{"formula": "Cd₇HgSe₇Te", "sg": "Cm", "case": "neutral Vac_Cd defect (site 1 of 7), 32-atom cell, from the pure elements", "xc": "PBEsol", "defect formation energy [eV]": 2.8}
{"formula": "In3PAs2", "sg": "P3m1", "case": "neutral As vacancy (site 1 of 4), 48-atom cell, from the pure elements", "xc": "r2SCAN", "defect formation energy [eV]": 2.7}
{"formula": "HfTi₂C₂N", "sg": "P3m1", "case": "neutral N_C defect (next to 6 Ti), 54-atom cell, from the pure elements", "xc": "optB86b-vdW", "remark": "doubtful: it includes the strain energy of another functional's geometry", "defect formation energy [eV]": -1.9}
{"formula": "TaMoS₂Se₂", "sg": "Pmc2₁", "case": "neutral Vac_S defect (next to 1 Mo and 2 Ta), 24-atom cell, from the pure elements", "xc": "PET-MAD-S 1.6 (machine-learned potential)", "remark": "doubtful: it includes the strain energy of another functional's geometry", "defect formation energy [eV]": 3.5}
{"formula": "GeSi₁₅", "sg": "Pmm2", "case": "neutral Vac_Si defect (site 3 of 11), 32-atom cell, Ge-rich", "xc": "r2SCAN", "defect formation energy [eV]": 3.9}
{"formula": "Cr3Si-type V₃Ge", "case": "neutral Va_Ge defect, 32-atom cell, V-rich", "xc": "PBEsol", "defect formation energy [eV]": 3.4}
{"formula": "Rh₃CuAl₄", "sg": "Pmmm", "case": "neutral Vac_Al defect (next to 4 Cu and 4 Rh), 32-atom cell, from the pure elements", "xc": "r2SCAN", "defect formation energy [eV]": 2.2}
{"formula": "In₂Ga₂Se₃Te", "sg": "Cm", "case": "neutral Se_Te defect, 48-atom cell, from the pure elements", "xc": "MACE-MPA-0+D3(BJ) (machine-learned potential)", "defect formation energy [eV]": -0.5}
{"formula": "SnGe₇", "sg": "Pm", "case": "neutral Vac_Ge defect (site 9 of 14), 32-atom cell, Ge-rich", "xc": "PBEsol", "remark": "doubtful: a label or description may not fit the structure that was computed", "defect formation energy [eV]": 1.4}
{"formula": "CsRbAgSb", "sg": "P2₁/m", "case": "neutral Vac_Rb defect, 32-atom cell, from the pure elements", "xc": "r2SCAN", "remark": "doubtful: it includes the strain energy of another functional's geometry", "defect formation energy [eV]": 1.7}
{"formula": "half-Heusler TiFeTe", "case": "neutral Te_Ti defect, 48-atom cell, from the pure elements", "xc": "r2SCAN+rVV10", "defect formation energy [eV]": 3.7}
{"formula": "CoNi6Cu", "sg": "P4/mmm", "case": "neutral Cu-on-Ni antisite (next to 4 Co and 8 Ni), 32-atom cell, from the pure elements", "xc": "r2SCAN", "defect formation energy [eV]": 0.3}
{"formula": "NbFeCo₄", "sg": "F4̄3m", "case": "neutral Nb_Fe defect, 24-atom cell, from the pure elements", "xc": "r2SCAN", "remark": "doubtful: it includes the strain energy of another functional's geometry", "defect formation energy [eV]": 0.6}
{"formula": "inverse spinel diiron nickel tetraoxide", "sg": "Imma", "case": "neutral Vac_Fe defect (4-fold site), 28-atom cell, from the pure elements", "xc": "PBEsol", "remark": "doubtful", "defect formation energy [eV]": 1.5}
{"formula": "Fe3PtNi4", "sg": "I4/mmm", "case": "neutral Ni-on-Pt antisite, 32-atom cell, from the pure elements", "xc": "MACE-MPA-0 (machine-learned potential)", "defect formation energy [eV]": 0.4}
{"formula": "CsLiMgS₂", "sg": "I4̄m2", "case": "neutral Csᵢ defect, 25-atom cell, from the pure elements", "xc": "PBEsol", "defect formation energy [eV]": 3.2}
{"formula": "Pt₂AgSe₄", "sg": "P2/m", "case": "neutral Vac_Ag defect, 28-atom cell, from the pure elements", "xc": "HSE06", "remark": "doubtful: it includes the strain energy of another functional's geometry", "defect formation energy [eV]": 1.1}
{"formula": "Mg₅LaAg₄", "sg": "P4/mmm", "case": "neutral Vac_La defect, 40-atom cell, from the pure elements", "xc": "TM", "remark": "doubtful: it includes the strain energy of another functional's geometry", "defect formation energy [eV]": 1.4}
{"formula": "Hf₄ZrS₉Se", "sg": "P3m1", "case": "neutral Vac_Hf defect (site 2 of 4), 60-atom cell, from the pure elements", "xc": "r2SCAN", "remark": "doubtful: it includes the strain energy of another functional's geometry", "defect formation energy [eV]": 6.8}
{"formula": "Y3Ru3Ga8", "sg": "C2/m", "case": "neutral Ga interstitial, 28-atom cell, from the pure elements", "xc": "r2SCAN+SOC", "remark": "doubtful: it includes the strain energy of another functional's geometry", "defect formation energy [eV]": 1.7}
{"formula": "HfZr₂Rh₂NiAl₃", "sg": "Cm", "case": "neutral Vac_Al defect (site 1 of 2), 27-atom cell, from the pure elements", "xc": "r2SCAN+SOC", "remark": "doubtful: it includes the strain energy of another functional's geometry", "defect formation energy [eV]": 2.9}
{"formula": "LiIr₂AgO₆", "sg": "R3", "case": "neutral Vac_Ir defect (site 1 of 2), 40-atom cell, from the pure elements", "xc": "PBEsol", "defect formation energy [eV]": 1.9}
{"formula": "Cd5ZnS4Te2", "sg": "P3m1", "case": "neutral Cd vacancy (site 4 of 5), 36-atom cell, from the pure elements", "xc": "SevenNet-l3i5 (machine-learned potential)", "defect formation energy [eV]": 1.0}
{"formula": "Ba2Pd6AlB", "sg": "C2/m", "case": "neutral Pd vacancy, 30-atom cell, from the pure elements", "xc": "r2SCAN", "defect formation energy [eV]": 1.4}
{"formula": "Au₁₂AgIn₃", "sg": "Amm2", "case": "neutral In_Au defect (site 2 of 6), 32-atom cell, from the pure elements", "xc": "r2SCAN+SOC", "remark": "doubtful: it includes the strain energy of another functional's geometry", "defect formation energy [eV]": -0.2}
{"formula": "Ni₂CuSb", "sg": "Fm3̄m", "case": "neutral Cu_Ni defect, 32-atom cell, from the pure elements", "xc": "HSE06", "remark": "doubtful: it includes the strain energy of another functional's geometry", "defect formation energy [eV]": 0.5}
{"formula": "Sc₃TiIr₄", "sg": "P4/mmm", "case": "neutral Vac_Ti defect, 32-atom cell, from the pure elements", "xc": "r2SCAN", "defect formation energy [eV]": 3.1}
{"formula": "HgC₄N₂H₄Br₂", "sg": "C2/m", "case": "neutral Vac_C defect, 26-atom cell, from the pure elements", "xc": "SevenNet-l3i5+D3(BJ) (machine-learned potential)", "remark": "doubtful: the cell's symmetry or starting geometry may have kept it from a lower structure", "defect formation energy [eV]": 2.5}
{"formula": "Ti₅NbIr₆", "sg": "Immm", "case": "neutral Vac_Ti defect (next to 8 Ir, 2 Nb and 2 Ti), 24-atom cell, from the pure elements", "xc": "HSE06", "remark": "doubtful: it includes the strain energy of another functional's geometry", "defect formation energy [eV]": 3.5}
{"formula": "ZnCr₂Te₄", "sg": "Fd3̄m", "case": "neutral Vac_Te defect, 28-atom cell, from the pure elements", "xc": "PET-OMat-S (machine-learned potential)", "defect formation energy [eV]": 2.2}
{"formula": "In₂GaAl₃Sb₆", "sg": "P4̄m2", "case": "neutral Vac_In defect, 24-atom cell, from the pure elements", "xc": "HSE06", "remark": "doubtful: it includes the strain energy of another functional's geometry", "defect formation energy [eV]": 3.3}
{"formula": "RuPtGa₂", "sg": "P4/mmm", "case": "neutral Vac_Pt defect, 32-atom cell, from the pure elements", "xc": "PET-OMat-S (machine-learned potential)", "defect formation energy [eV]": 1.1}